Crystal, Space group, Method, Swelling on filling with Li [%], Mean voltage on filling with Li [V], Mean binding energy of Li in the voids [eV], Li atoms taken up per formula unit, Energy above rivals once filled with Li [meV per atom]
monoclinic K2U2O7 (potassium uranium oxide), P2_1/c, r²SCAN, 3.7, 1.67, 1.67, 2, 61